{"formula": "TiGe2TeF6", "sg": "Amm2", "case": "without spin polarization", "xc": "r²SCAN+D4", "density ρ [g cm⁻³]": 4.04}
{"formula": "Li2ZnF4", "sg": "R-3", "xc": "r2SCAN", "density ρ [g cm⁻³]": 2.87, "energy above the convex hull of competing phases [meV per atom]": 66, "cohesive energy Ec [eV atom⁻¹]": 4.02}
{"formula": "K5Na5Ga2O8", "sg": "Pmc21", "xc": "r2SCAN", "density ρ [g cm⁻³]": 3.09, "energy above the convex hull of competing phases [meV per atom]": 24, "cohesive energy Ec [eV atom⁻¹]": 3.56}
{"formula": "yttrium selenide fluoride", "sg": "Cmcm", "xc": "r²SCAN+D4", "density ρ [g cm⁻³]": 4.99, "energy above the convex hull of competing phases [meV per atom]": 96}
{"formula": "Mg2Ga2Se5", "sg": "P-3m1", "xc": "r²SCAN+rVV10", "density ρ [g cm⁻³]": 4.64, "energy above the convex hull of competing phases [meV per atom]": 8, "cohesive energy Ec [eV atom⁻¹]": 3.62}
{"formula": "La2Rh3Zn", "sg": "R-3m", "xc": "r2SCAN", "density ρ [g cm⁻³]": 9.54, "energy above the convex hull of competing phases [meV per atom]": -13, "cohesive energy Ec [eV atom⁻¹]": 5.02, "N(EF) [per eV per atom]": 0.49}
{"formula": "MgCdSn2P4", "sg": "P2221", "xc": "r2SCAN", "density ρ [g cm⁻³]": 4.09, "energy above the convex hull of competing phases [meV per atom]": 0, "cohesive energy Ec [eV atom⁻¹]": 3.15}
{"formula": "CaO", "sg": "P63/mmc", "xc": "r2SCAN", "density ρ [g cm⁻³]": 3.36, "cohesive energy Ec [eV atom⁻¹]": 5.52, "observed": "CaO (Fm-3m): cohesive energy = 254.7 kcal/mol (experimental atomization energy per formula unit); CaO (lime, cubic, Fm-3m): density = 3.32 g/cm³"}
{"formula": "CaHgOBr2", "sg": "P21/m", "xc": "r2SCAN", "density ρ [g cm⁻³]": 5.45, "energy above the convex hull of competing phases [meV per atom]": 0, "cohesive energy Ec [eV atom⁻¹]": 3.27}
{"formula": "indium titanate", "sg": "Imm2", "xc": "optB86b-vdW", "density ρ [g cm⁻³]": 5.50, "energy above the convex hull of competing phases [meV per atom]": 72, "observed": "In2TiO5 (Pnma): density = 6280 kg/m³, or 6.28 g/cm³"}
{"formula": "Ca2ZnP2", "sg": "Pmmn", "xc": "r2SCAN", "density ρ [g cm⁻³]": 3.14, "cohesive energy Ec [eV atom⁻¹]": 3.61}
{"formula": "Ca2BiO2Br3", "sg": "Cmcm", "xc": "PBE+D3", "density ρ [g cm⁻³]": 4.93}
{"formula": "sodium tin trifluoride", "sg": "R3c", "xc": "r2SCAN", "density ρ [g cm⁻³]": 3.78, "energy above the convex hull of competing phases [meV per atom]": 27, "cohesive energy Ec [eV atom⁻¹]": 4.03}
{"formula": "LaY", "sg": "P4/mmm", "xc": "r2SCAN", "density ρ [g cm⁻³]": 5.27, "cohesive energy Ec [eV atom⁻¹]": 3.98, "N(EF) [per eV per atom]": 1.31}
{"formula": "Sc2RuIn", "sg": "Fm-3m", "xc": "r2SCAN", "density ρ [g cm⁻³]": 6.68, "energy above the convex hull of competing phases [meV per atom]": 142, "cohesive energy Ec [eV atom⁻¹]": 4.70, "N(EF) [per eV per atom]": 0.53}
{"formula": "Hf4ZnP", "sg": "I422", "xc": "r2SCAN", "density ρ [g cm⁻³]": 12.14, "energy above the convex hull of competing phases [meV per atom]": -13, "cohesive energy Ec [eV atom⁻¹]": 5.72, "N(EF) [per eV per atom]": 0.78}
{"formula": "cubic potassium hexahydridosilicate", "xc": "r²SCAN+rVV10", "density ρ [g cm⁻³]": 1.64, "energy above the convex hull of competing phases [meV per atom]": -90, "cohesive energy Ec [eV atom⁻¹]": 2.57}
{"formula": "BaPoI", "sg": "P4/nmm", "xc": "r²SCAN+rVV10", "density ρ [g cm⁻³]": 6.55, "energy above the convex hull of competing phases [meV per atom]": -9, "cohesive energy Ec [eV atom⁻¹]": 3.72, "N(EF) [per eV per atom]": 0.16}
{"formula": "PtBe2", "sg": "I4/mmm", "xc": "r2SCAN", "density ρ [g cm⁻³]": 10.31, "energy above the convex hull of competing phases [meV per atom]": 325, "cohesive energy Ec [eV atom⁻¹]": 4.76, "N(EF) [per eV per atom]": 0.21}
{"formula": "Ta2ReTe2", "sg": "I4/mmm", "xc": "r²SCAN+rVV10", "density ρ [g cm⁻³]": 12.24, "energy above the convex hull of competing phases [meV per atom]": 363, "cohesive energy Ec [eV atom⁻¹]": 6.03, "N(EF) [per eV per atom]": 0.59}
{"formula": "LiPd", "sg": "P-6m2", "xc": "r2SCAN", "density ρ [g cm⁻³]": 6.86, "energy above the convex hull of competing phases [meV per atom]": -47, "cohesive energy Ec [eV atom⁻¹]": 3.25, "N(EF) [per eV per atom]": 0.27}
{"formula": "Pb4Te3Se", "sg": "Pm-3m", "xc": "r²SCAN+rVV10", "density ρ [g cm⁻³]": 8.12, "energy above the convex hull of competing phases [meV per atom]": 26, "cohesive energy Ec [eV atom⁻¹]": 3.34}
{"formula": "Pb3Sb2", "sg": "R-3m", "xc": "r²SCAN+rVV10", "density ρ [g cm⁻³]": 8.84, "energy above the convex hull of competing phases [meV per atom]": -12, "cohesive energy Ec [eV atom⁻¹]": 3.02, "N(EF) [per eV per atom]": 0.19}
{"formula": "Ac2Mo3Si4", "sg": "P21/c", "xc": "r2SCAN", "density ρ [g cm⁻³]": 7.71, "energy above the convex hull of competing phases [meV per atom]": 85, "cohesive energy Ec [eV atom⁻¹]": 5.17, "N(EF) [per eV per atom]": 0.48}
{"formula": "PbB2O4", "sg": "R-3", "xc": "r2SCAN", "density ρ [g cm⁻³]": 5.35, "energy above the convex hull of competing phases [meV per atom]": 33, "cohesive energy Ec [eV atom⁻¹]": 6.03, "observed": "PbB2O4 (phase not stated): density = 5.598 g/cm³ (293 K, anhydrous)"}
{"formula": "YBi2O4Cl", "sg": "P4/mmm", "xc": "r²SCAN+rVV10", "density ρ [g cm⁻³]": 7.66, "cohesive energy Ec [eV atom⁻¹]": 5.07}
{"formula": "Ca2AsI", "sg": "R-3m", "xc": "r²SCAN+rVV10", "density ρ [g cm⁻³]": 3.85, "energy above the convex hull of competing phases [meV per atom]": -60, "cohesive energy Ec [eV atom⁻¹]": 3.89}
{"formula": "ZrHg", "sg": "P4/mmm", "xc": "r2SCAN", "density ρ [g cm⁻³]": 11.35, "N(EF) [per eV per atom]": 0.61}
{"formula": "MgZrCl6", "sg": "Fm-3m", "xc": "r2SCAN", "density ρ [g cm⁻³]": 2.23, "energy above the convex hull of competing phases [meV per atom]": 106, "cohesive energy Ec [eV atom⁻¹]": 3.92}
{"formula": "Li3Ba", "sg": "P-3m1", "xc": "r2SCAN", "density ρ [g cm⁻³]": 1.94, "energy above the convex hull of competing phases [meV per atom]": 28, "cohesive energy Ec [eV atom⁻¹]": 1.67, "N(EF) [per eV per atom]": 0.58}
{"formula": "Rb2PbO3", "sg": "Cmc21", "xc": "r²SCAN+rVV10", "density ρ [g cm⁻³]": 5.91, "energy above the convex hull of competing phases [meV per atom]": -42, "cohesive energy Ec [eV atom⁻¹]": 3.62, "observed": "Rb2PbO3 (Pnma): density = 5.69 g/cm³ (directly measured, not X-ray density)"}
{"formula": "Sr4Au3", "sg": "I-43d", "xc": "r2SCAN", "density ρ [g cm⁻³]": 7.03, "cohesive energy Ec [eV atom⁻¹]": 3.20, "N(EF) [per eV per atom]": 0.553}